At the r²SCAN level, tetragonal MnFeAs (remark: the magnetic order is undecided) shows a net spin moment of 0.93 μB/atom.
According to r2SCAN+rVV10, Li3In2AlTe6 [I-42d] has a heat of formation of -0.77 eV/atom.
At the r2SCAN+rVV10 level, CsSc21As18Te6 [P-31m] shows a computed band-gap energy of 0.00 eV.
At the spin-polarised G0W0@r2SCAN (with r2SCAN+U's spin-orbit coupling added) level, NiTeO3 [P63] (start: r²SCAN) shows a fundamental gap from one-shot GW on top of r2SCAN with SOC included of 4.16 eV, a CBM exchange splitting Δex (G₀W₀/r²SCAN + SOC) of 0.00 eV and a position of the lowest empty d state relative to the CBM from r²SCAN-based G₀W₀ with spin-orbit coupling of 0.00 eV.
At the r²SCAN level, La3Bi2Ga3O12 [I41/acd] shows a heat of formation of -2.43 eV/atom.
According to r2SCAN+U, Sr4MnTi3O12 [Im-3m] has a heat of formation of -3.23 eV/atom.
According to r²SCAN, K3BiPa2O9 [Cmmm] has a net spin moment of 0.00 μB/atom.
According to HSE, GaTaMo2Te3 [P21/m] (remark: without spin-orbit coupling) has a computed band-gap energy of 0.15 eV.
According to r2SCAN+rVV10, the (11-20) facet of GaAsSe3 [P3m1] has a specific surface energy of 0.44 J m-2.
At the r²SCAN level, the (110) surface of InAlSe3 [Cc] shows a specific surface energy of 0.33 J m-2.
At the r²SCAN level, Zr21Si6C6N22 [R-3m] shows a computed band-gap energy of 0.00 eV.
At the r²SCAN level, BaAl3 [Cmcm] shows a calculated density of 3.45 g/cm³, an energy above the convex hull of competing phases of 28 meV/atom, a cohesive energy of 3.46 eV/atom and a density of states at the Fermi level of 0.40 per eV per atom.
According to r²SCAN, the (111) facet of AcVO3 [C2/c] has a specific surface energy of 1.35 J m-2.
According to r²SCAN, Ir15In3Sn4B8 [P-62m] has a heat of formation of -0.27 eV/atom.
At the r2SCAN+rVV10 level, Li7Ag2As3 [P63cm] shows a computed band-gap energy of 0.05 eV.
According to HSE, Hf2ZrO6 [P-31m] has a computed direct gap Eg^dir of 5.42 eV and a computed energy gap including spin-orbit interaction of 5.12 eV.
At the r²SCAN level, the (110) facet of Cu3Al2 [I4/mmm] shows a specific surface energy of 1.12 J m-2.
At the HSE level, ZnBeS2 [Pmc21] shows a computed band-gap energy of 4.40 eV.
According to r²SCAN, CsMo6S12 [P-1] has a compression modulus of 27 GPa.
According to r²SCAN, Ce2Hf5N9 [C2/m] has a G of 134 GPa and a Young's modulus E of 329 GPa.
At the r2SCAN+rVV10 level, MgCdSiS4 [I-4] shows a calculated density of 3.13 g/cm³, an energy above the convex hull of competing phases of 58 meV/atom and a cohesive energy of 3.90 eV/atom.
According to the study of adsorption in HSE06+D4 (starting from r2SCAN's structures), the (012) facet of NiPd3Si4 [P21/m] has an energy of adsorption of CO from the D4-corrected HSE06 hybrid functional of -0.93 eV.
At the r²SCAN level, a neutral Vac_N center in HfSi2N4 [P-3m1] (N-rich) shows a formation energy of 3.93 eV.
According to GGA-PBEsol, Mg3Pt6HgGa2 [I4/mmm] has a compression modulus of 165 GPa.
At the r²SCAN level, NbMo2Si6 [C222] shows a net spin moment of 0.00 μB/atom.
At the HSE level, CaTc2O8 [P-3m1] shows a computed band-gap energy of 4.79 eV.
According to a learned potential, on a structure that the potential relaxed and DFT didn't, Ni25Ge5BTe9 [I4] has a MLIP-relaxed volume (no DFT relaxation) of 15.75 Å³/atom, a formation energy from a machine-learning potential on its own relaxed structure without DFT relaxation of -0.264 eV/atom and a ΔE_MLIP vs. competing phases (MLIP-relaxed, not DFT-relaxed) of 46 meV/atom.
According to HSE, ordered Hg0.25Zn0.75S [I-42m] has a computed direct gap Eg^dir of 2.38 eV and a computed energy gap including spin-orbit interaction of 2.36 eV.
At the r²SCAN level, Mg3Be6Ga8Al2N16 [P-3m1] shows a net spin moment of 0.00 μB/atom.
According to r²SCAN, BeAs2O6 [P42/mnm] has a net spin moment of 0.00 μB/atom.
At the r²SCAN level, Al2Si34C35O [Fmm2] shows a heat of formation of -0.34 eV/atom.
At the r²SCAN level, Zr2CuSi2PSe [P4/nmm] shows a heat of formation of -0.96 eV/atom.